* tetragonal Cu3PtSr2As4 (P-4m2): r2SCAN first-neighbor distance r(Cu–As) 2.45 Å, first-neighbor distance r(Pt–As) 2.55 Å, first-neighbor distance r(Sr–As) 3.30 Å
* monoclinic PdIrLa4Te2 (P2/m): r2SCAN+rVV10 first-neighbor distance r(La–Ir) 2.88 Å, first-neighbor distance r(La–Pd) 3.00 Å, first-neighbor distance r(La–Te) 3.26 Å
* C4H14GaN (Pnma): r2SCAN+rVV10 first-neighbor distance r(N–H) 1.02 Å, first-neighbor distance r(H–C) 1.09 Å, first-neighbor distance r(N–C) 1.50 Å, first-neighbor distance r(H–Ga) 1.57 Å
* triclinic LaTiO2N (LTON) (P1): r2SCAN first-neighbor distance r(Ti–N) 1.81 Å, first-neighbor distance r(Ti–O) 1.90 Å, first-neighbor distance r(La–O) 2.39 Å
* triclinic AuCuRbBr6 (P1): r2SCAN+U+rVV10 first-neighbor distance r(Cu–Br) 2.35 Å, first-neighbor distance r(Au–Br) 2.42 Å, first-neighbor distance r(Rb–Br) 3.43 Å
* tetragonal Ga2AuRh4Ni (P4/mmm): r2SCAN first-neighbor distance r(Ni–Rh) 2.56 Å, first-neighbor distance r(Rh–Ga) 2.56 Å, first-neighbor distance r(Rh–Au) 2.70 Å
* monoclinic Tc2Nd5O12 (C2/m): r2SCAN first-neighbor distance r(Tc–O) 1.95 Å, first-neighbor distance r(Nd–O) 2.36 Å
* cubic Ga3RuGd (Pm-3m): r2SCAN first-neighbor distance r(Ru–Ga) 2.66 Å, first-neighbor distance r(Gd–Ga) 2.97 Å
* triclinic Zr7O11N2 (P1): r2SCAN first-neighbor distance r(Zr–O) 2.01 Å, first-neighbor distance r(Zr–N) 2.09 Å
* monoclinic Bi2La4SbSe (P2/m): r2SCAN+rVV10 first-neighbor distance r(La–Se) 3.18 Å, first-neighbor distance r(La–Sb) 3.21 Å, first-neighbor distance r(La–Bi) 3.26 Å
* triclinic Ga2HgTeS3 (P1): r2SCAN+rVV10 first-neighbor distance r(Ga–S) 2.28 Å, first-neighbor distance r(Hg–S) 2.56 Å, first-neighbor distance r(Ga–Te) 2.60 Å
* Zr4BiAs2P (P-6m2): r2SCAN first-neighbor distance r(Zr–As) 2.66 Å, first-neighbor distance r(Zr–P) 2.76 Å, first-neighbor distance r(Zr–Bi) 3.02 Å
* orthorhombic InCuRhMg (Pmmm): r2SCAN first-neighbor distance r(Cu–In) 2.72 Å, first-neighbor distance r(Mg–Rh) 2.72 Å
* rhombohedral Ga12Ir6Ca (R-3m): r2SCAN first-neighbor distance r(Ir–Ga) 2.51 Å, first-neighbor distance r(Ca–Ga) 3.24 Å
* tetragonal TaRb2Br5Cl (I4mm): r2SCAN+rVV10 first-neighbor distance r(Ta–Cl) 2.36 Å, first-neighbor distance r(Ta–Br) 2.52 Å, first-neighbor distance r(Rb–Br) 3.64 Å
* orthorhombic Ga3Ag2Mg (Pmc21): r2SCAN first-neighbor distance r(Ag–Ga) 2.70 Å, first-neighbor distance r(Mg–Ag) 2.84 Å
* orthorhombic Pt3NiSc2 (Cmmm): r2SCAN first-neighbor distance r(Sc–Pt) 2.68 Å, first-neighbor distance r(Sc–Ni) 2.73 Å
* orthorhombic Ga3CuSr2 (Fmmm): r2SCAN first-neighbor distance r(Cu–Ga) 2.48 Å, first-neighbor distance r(Sr–Cu) 3.32 Å, first-neighbor distance r(Sr–Ga) 3.33 Å
* Mg2ZrPt (F-43m): r2SCAN NN Mg–Mg separation 2.86 Å, first-neighbor distance r(Zr–Pt) 2.86 Å
* cubic Pt6RhMn (Fm-3m): r2SCAN first-neighbor distance r(Mn–Pt) 2.76 Å, first-neighbor distance r(Rh–Pt) 2.76 Å
* triclinic PbAsF5 (P1): r2SCAN first-neighbor distance r(As–F) 1.76 Å, first-neighbor distance r(Pb–F) 2.41 Å
* orthorhombic ordered Mg0.5Cd0.5Se (Pmn21): r2SCAN+rVV10 first-neighbor distance r(Mg–Se) 2.56 Å, first-neighbor distance r(Cd–Se) 2.59 Å
* tetragonal AlPt6Y (P4/mmm): r2SCAN first-neighbor distance r(Pt–Al) 2.72 Å, NN Pt–Pt separation 2.72 Å, first-neighbor distance r(Y–Pt) 2.84 Å
* Na2Sc2PaS6 (C2/m): r2SCAN first-neighbor distance r(Sc–S) 2.60 Å, first-neighbor distance r(Pa–S) 2.71 Å, first-neighbor distance r(Na–S) 2.86 Å
* orthorhombic PtNiAgO4 (Imma): r2SCAN+U first-neighbor distance r(Ni–O) 1.97 Å, first-neighbor distance r(Pt–O) 2.01 Å, first-neighbor distance r(Ag–O) 2.18 Å
* monoclinic CeSr2Cs3Se6 (C2/m): r2SCAN+rVV10 first-neighbor distance r(Ce–Se) 2.87 Å, first-neighbor distance r(Sr–Se) 3.10 Å, first-neighbor distance r(Cs–Se) 3.57 Å
* monoclinic LaPI (C2/m): r2SCAN+rVV10 NN P–P separation 2.19 Å, first-neighbor distance r(La–P) 2.92 Å, first-neighbor distance r(La–I) 3.36 Å
* monoclinic Pd4Ti2ZrAs4 (Pm): r2SCAN first-neighbor distance r(Pd–As) 2.44 Å, first-neighbor distance r(Ti–As) 2.53 Å, first-neighbor distance r(Zr–As) 2.71 Å
* MnGa2Se2S2 (P1): r2SCAN first-neighbor distance r(Ga–S) 2.29 Å, first-neighbor distance r(Ga–Se) 2.41 Å, first-neighbor distance r(Mn–S) 2.42 Å
* SnGe4Te4Se (R3m): r2SCAN+rVV10 first-neighbor distance r(Sn–Se) 2.81 Å, first-neighbor distance r(Ge–Te) 2.82 Å
* orthorhombic Ga5Rh6Si (Immm): r2SCAN first-neighbor distance r(Rh–Si) 2.53 Å, first-neighbor distance r(Rh–Ga) 2.57 Å
* monoclinic CrCuRbF6 (C2): r2SCAN+U first-neighbor distance r(Cu–F) 1.88 Å, first-neighbor distance r(Cr–F) 1.89 Å, first-neighbor distance r(Rb–F) 2.85 Å